1. rhombohedral C₅N₄ (No. 161): r2SCAN+D3(BJ) lowest zone-centre optic mode frequency (negative when imaginary) 50.77 cm-1